DFT results

HSE06 on r2SCAN+rVV10 geometries predicts that α-PbO2-type TiO2 with 2 N for O and 1 O vacancy in 16 formula units (most stable of the configurations tested, unstressed, P1 space group) (remark: not checked against measurements; the α-PbO2-type cell's phonons weren't tested) has a calculated band gap of 3.61 eV.

r2SCAN+rVV10 predicts that polar orthorhombic (Pca21) ZrO2 with Sc on 6.25% of the cation sites and Nb on 6.25% of the cation sites (stress-free, one quasi-random Zr28Sc2Nb2O64 cell) (remark: not checked against measurements) has a calculated band gap (counting any defect levels) of 3.60 eV.

HSE06 on r2SCAN+rVV10 geometries gives monoclinic P21/c Hf0.5Zr0.5O2 doped with 6.25% Ge on the cation sites (in-plane cell vectors of the polar phase's (001) plane scaled by +3% biaxial strain, own orientation of lowest energy, one special quasi-random Hf15Zr15Ge2O64 cell) (remark: not checked against measurements) a calculated band gap (counting any defect levels) of 5.26 eV.

HSE06 on r2SCAN+rVV10 geometries gives antipolar orthorhombic (Pbca) Hf0.5Zr0.5O2 with Y on 6.25% of the cation sites, Sc on 6.25% of the cation sites and compensating vacancies on 3.12% of the O sites (stress-free, one quasi-random Hf14Zr14Y2Sc2O62 cell) (remark: not checked against measurements) a calculated band gap (counting any defect levels) of 5.31 eV.

PBEsol predicts that zinc- and zirconium-codoped wurtzite GaN, with 16.7% and 16.7% of cation sites occupied, respectively ((0001) epitaxial film, 0% biaxial strain, alloy modeled by one Ga32Zn8Zr8N48 SQS) (remark: the same calculation in HSE06 missed its lab check) has a calculated band gap (counting any defect levels) of 1.34 eV.

HSE06 on r2SCAN+rVV10 geometries gives BaTiO3 perovskite with 2 La on Ba sites and 1 barium vacancy per 8 f.u. (lowest-energy configuration found, relaxed to zero stress, space group Cm) (remark: not checked against measurements) a calculated band gap of 3.65 eV.

HSE06 on r2SCAN+rVV10 geometries predicts that tetragonal P42/nmc ZrO2 (fully relaxed cell) has a calculated band gap of 5.71 eV.

r2SCAN predicts that antipolar orthorhombic (Pbca) Hf0.5Zr0.5O2 with Al on 3.12% of the cation sites and F on 1.56% of the anion sites (stress-free, one quasi-random Zr16Hf15AlO63F cell) (remark: not checked against measurements) has a calculated band gap (counting any defect levels) of 4.43 eV.

HSE06 gives ZrO2:Ni (6.25 cat%) in the monoclinic P21/c phase with compensating V_O on 3.12% of sites (stress-free, Zr30Ni2O62 SQS supercell, one configuration) (remark: not checked against measurements) a calculated band gap (counting any defect levels) of 4.46 eV.

DD-PBE0 on r2SCAN+rVV10 geometries predicts that TiO2:W (anatase, 2 W in place of Ti plus 1 vacant Ti site per 8 f.u.) (most stable of the configurations tested, unstressed, P2 space group) (remark: not checked against measurements) has a calculated band gap of 3.24 eV.

LDA predicts that wurtzite-structure Al0.75Sc0.25N with 8.33% of its cation sites occupied by Lu (stress-free, Al32Sc12Lu4N48 SQS supercell, one configuration) (remark: the same calculation in HSE06 missed its lab check) has a calculated band gap (counting any defect levels) of 3.24 eV.

HSE06 on r2SCAN+rVV10 geometries predicts that polar orthorhombic (Pca21) ZrO2 with Gd on 6.25% of the cation sites, Ge on 3.12% of the cation sites and compensating vacancies on 1.56% of the O sites (stress-free, one quasi-random Zr29Gd2GeO63 cell) (remark: not checked against measurements; 4f levels left out) has a calculated band gap (counting any defect levels) of 5.21 eV.

HSE06 on r2SCAN+rVV10 geometries gives polar orthorhombic (Pca21) HfO2 with Sn on 3.12% of the cation sites (stress-free, Hf31SnO64 SQS supercell, one configuration) (remark: not checked against measurements) a calculated band gap (counting any defect levels) of 5.61 eV.

rev-vdW-DF2 predicts that a parallel bilayer of SnSe2 on GaSe in AbbA CaB stacking (sites lettered from the bottom, anions in capitals, strained to a common lattice) (remark: not checked against measurements) has a calculated band gap of 0.39 eV.

HSE06 on r2SCAN+rVV10 geometries predicts that wurtzite-structure AlN with 33.3% of its cation sites occupied by Dy (zero external stress, single Al32Dy16N48 SQS cell, concerted ferroelectric switching via layered hexagonal geometry) (remark: 4f levels left out) has a calculated band gap (at the transition state) of 2.39 eV.

HSE06 predicts that monoclinic (P21/c) ZrO2 with Gd on 12.5% and Si on 6.25% of cation sites and compensating vacancies on 3.12% of O sites (stress-free, Zr26Gd4Si2O62 SQS supercell, one configuration) (remark: not checked against measurements; 4f levels left out) has a calculated band gap (counting any defect levels) of 5.31 eV.

LDA predicts that the 16-formula-unit anatase TiO2 cell containing 1 Zn_Ti and 1 oxygen vacancy (V_O) (min-energy config. found, stress = 0, SG Pm) (remark: not checked against measurements) has a calculated band gap of 2.08 eV.

PBEsol predicts that wurtzite GaN with B on 8.33% of the cation sites ((0001) film at -1% biaxial strain, one quasi-random Ga44B4N48 cell) (remark: the same calculation in HSE06 missed its lab check) has a calculated band gap (counting any defect levels) of 2.14 eV.

DD-PBE0 on r2SCAN+rVV10 geometries gives La-doped rutile TiO2 with 2 La replacing Ti and 1 O vacancy per 8 formula units (most stable of the configurations tested, unstressed, P1 space group) (remark: not checked against measurements; the rutile cell is probably only metastable; the rutile cell is partly reconstructed) a calculated band gap of 4.54 eV.

r2SCAN+rVV10 gives zinc- and titanium-codoped wurtzite Al0.67Sc0.33N, with 8.33% and 8.33% of cation sites occupied, respectively (stress-free, Al24Sc16Ti4Zn4N48 SQS supercell, one configuration) (remark: the same calculation in HSE06 missed its lab check) a calculated band gap (counting any defect levels) of 2.00 eV.

LDA gives an antiparallel bilayer of PtSe2 in AbC AcB stacking (under a vertical pressure of 4 GPa, sites lettered from the bottom, anions in capitals) (remark: not checked against measurements) a calculated band gap of 0.27 eV.

HSE06 on r2SCAN+rVV10 geometries gives Cd-doped polar orthorhombic HfO2 (Pca2₁) with Cd on 3.12% of cation sites and charge-compensating vacancies on 1.56% of O sites (0 GPa, one Hf31CdO63 quasirandom supercell, spatially uniform +P to −P switching, tetragonal pathway) a calculated band gap (at the transition state) of 5.23 eV.

r2SCAN+rVV10 gives wurtzite-structure ZnO with 8.33% of its cation sites occupied by Be ((0001) epitaxial film, -3% biaxial strain, alloy modeled by one Zn44Be4O48 SQS) (remark: the same calculation in HSE06 missed its lab check) a calculated band gap (counting any defect levels) of 1.43 eV.

PBEsol predicts that layered hexagonal (held flat) AlN with Lu on 8.33% of the cation sites (clamped to the wurtzite phase's (0001) plane at +2% biaxial strain, one quasi-random Al44Lu4N48 cell) (remark: the same calculation in HSE06 missed its lab check) has a calculated band gap (counting any defect levels) of 2.83 eV.